Formula, Space group, Case, Functional, Remark, Result
Ni2Si, Pnma, "Si-on-Ni antisite defect, 4c Ni position, closest atom Si at 2.32 Å", PBEsol + dilute-defect thermodynamics, not checked against measurements, "low-T effective defect formation energy, E_f^eff, for the on-stoichiometry crystal 2.34 eV"
amorphous SiO2 surface at a coverage of 4.1 OH per nm², -, "C atom (in C6H15O3Si; bonded to 2 H, O and C; one of 3 alike) of the adsorbed product of the step O-H* + Si(OEt)4 → O-Si(OEt)3* + EtOH, adsorption density 0.69 nm⁻²", r2SCAN ΔSCF on r2SCAN+rVV10 geometries, "its lab check passed, but had no case like this; one small patch, and a learned potential made the glass; the surface is metastable, as it has a lower form; the product may have lower forms", C 1s core-electron binding energy (CEBE) from the adsorbate-free substrate's vacuum level on a scale anchored to one measured line 292.04 eV
polar orthorhombic (Pca21) ZrO2 with Mg on 3.12% of the cation sites and compensating vacancies on 1.56% of the O sites, -, "(111) thin film, in-plane biaxial strain -2%, one Zr31MgO63 quasirandom supercell, homogeneous ferroelectric switching along the polar/spacer layer-exchange path", DFT-LDA, the same calculation in r2SCAN+rVV10 missed its lab check; real films switch at far lower fields, "forward-switching intrinsic E_c, from the steepest gradient of the energy–polarization path 10.2 MV/cm; intrinsic E_c from the steepest slope of the path (backward) 8.2 MV/cm"
isolated Ru adatom on Mo(110) with 25% Mg in the top layer, -, -, r2SCAN+rVV10, not checked against measurements; the added element's arrangement is assumed, activation energy for adatom hopping along the easiest direction 1.736 eV; exchange-mechanism migration barrier of the adatom at the surface 1.707 eV
zinc blende GaN with Y on 25% of the cation sites, -, "stress-free, one quasi-random Ga36Y12N48 cell", DFT-LDA, not checked against measurements, total energy difference with respect to the wurtzite phase 72.8 meV per formula unit
zinc-blende AlP, -, Mo interstitial defect, r2SCAN with HSE06 band edges, a lower state may be missing; less sure for a partly filled d or f shell, (2+/+) double donor level above the valence band 0.65 eV; (2+/+) double donor level below the conduction band 1.63 eV; (+/0) donor level above the valence band 1.25 eV; (+/0) donor level below the conduction band 1.03 eV
one Zn atom on free-standing monolayer h-BN with a six-atom hole (one ring) whose 6 rim atoms each carry one H, -, -, HSE06+rVV10 on r2SCAN+rVV10 geometries, the same calculation in r2SCAN+rVV10 missed its lab check, "binding energy at the most stable site, relative to the free atom (positive = bound) 0.15 eV; relative energy of the permeation transition state (reference: isolated atom) 1.52 eV; ΔE at the most stable site, relative to an adatom on the defect-free sheet -0.01 eV; energy change from an adatom on the pristine sheet to the transition state for crossing the sheet 1.66 eV"
AlCl3 adsorbed on silicon (100)-(2×1) terminated with one Br per dimer atom, -, "non-dissociative adsorption, θ = 0.85 nm⁻²", HSE06-D3//r2SCAN+rVV10, "not checked against measurements; counts from the monomer, though the vapour can be largely dimers", "energy of adsorption, negative when adsorption is favorable -0.64 eV"
gaseous GaBr2I, -, name: dibromoiodogallium, r2SCAN-D4//ωB97X-D3(BJ), this method's mean absolute error is over its lab check's limit, vertical ionization potential 9.67 eV
Ru, -, "N interstitial defect, most stable configuration on the diffusion path", GGA-PBEsol, a rival form or path lies close; this method missed its lab check, "P_min, lowest principal value of the elastic dipole tensor P_ij (P > 0 for expansion) 16.6 eV; middle principal value of the elastic dipole tensor P_ij (positive = expands the crystal) 16.6 eV; largest eigenvalue of the defect force-dipole tensor (positive when the defect expands the lattice) 17.3 eV"
rutile SnO2, P4_2/mnm, "F diffusing interstitially, path: the lowest for long-range travel along one line, charge +1", GGA-PBEsol, a rival form or path lies close; not checked against measurements, "activation volume for migration (positive when the barrier increases with pressure) 0.5 Å^3; biaxial strain sensitivity of the activation energy for migration, (001) plane, tension positive -27 meV/%; minimum strain derivative of the migration barrier over orientations, uniaxial stress along [100] (tensile strain positive) -19 meV/%; (∂E_m/∂ε)_max over orientations, uniaxial stress along [100], tension positive 8 meV/%"
monoclinic HfO2(010) sandwiched between TiN(001) electrodes with an excess of 3.7 O atoms/nm², -, "O vacancy (4.3 Å into the monoclinic HfO2(010) from the electrode's outer plane; nearest its centre are Hf at 2.2 Å, O at 2.3 Å and O at 2.5 Å) in a stack", PBEsol on r2SCAN geometries, atoms' shifts narrowly missed their lab check; one small model of the interface; includes a wider rearrangement of the stack, "initial-state shift in the 1s binding energy of one oxygen atom caused by the defect centered 3.2 Å away 0.16 eV; initial-state O 1s core-electron binding energy shift (ΔCEBE) induced by the defect on one atom lying 3.3 Å from its centre, the lower in value of 2 classes at that radius -0.02 eV; defect-induced chemical shift of the oxygen 1s binding energy (initial state, one atom, higher-valued of 2 environments at 3.3 Å from the defect centre) 0.13 eV; initial-state shift in the 1s binding energy of one oxygen atom caused by the defect centered 3.4 Å away -0.11 eV; initial-state shift in the 1s binding energy of one oxygen atom caused by the defect centered 3.6 Å away 0.06 eV"
amorphous In-Ga-Zn oxide (In:Ga:Zn = 10:1:1), -, "O atom (bonded to 2 In and 1 Ga; 3.38 Å from the defect) at interstitial H (charge -1; as a hydroxyl; nearest metals In at 2.5 Å, In at 2.8 Å, In at 2.8 Å, Ga at 2.8 Å and Zn at 2.9 Å)", HSE06 on r2SCAN geometries, "such values missed their lab check; a learned potential made the glass; it may ionize in a larger cell; metals trap two of the electrons, and in HSE06 such forms are almost never as stable as charge +1; includes a lasting rearrangement of the glass", ¹⁷O quadrupole coupling constant (C_Q) 5.15 MHz
amorphous InGaZnO4, -, "O atom (bonded to 2 In and 2 Zn; 3.12 Å from the defect) at an O vacancy holding one H (charge -1; as H on metal; the missing O was bonded to 2 Ga and 1 Zn; nearest metals Ga at 1.9 Å, Zn at 2.5 Å, Ga at 2.9 Å, Ga at 3.1 Å and In at 3.6 Å)", r2SCAN meta-GGA, "such values missed their lab check; a learned potential made the glass; metals trap two of the electrons, and in HSE06 such forms are almost never as stable as charge +1; includes a lasting rearrangement of the glass; the sign means little, as η is near 1", ¹⁷O quadrupole coupling constant (C_Q) 2.16 MHz; asymmetry parameter η of the electric field gradient tensor 0.99
[WO2F3(OH)]²⁻(aq), -, "distorted octahedral coordination, spin singlet", B3LYP-D4/C-PCM with no outer waters, -, bond distance d(O–H) for the H with the most positive atomic charge 0.969 Å; zero-point vibrational energy 63.9 kJ mol⁻¹; CN of W 6
the gas-phase dissociative ionization e⁻ + SiMe2(OSiMe3)2 → (CH3)3SiOSi(CH3)2OSi(CH2)(CH3)2⁺ (rearranged) + H + 2 e⁻, -, parent molecule: octamethyltrisiloxane, ωB97M-V//ωB97X-D3(BJ), not checked against measurements, 0 K thermochemical threshold energy 10.06 eV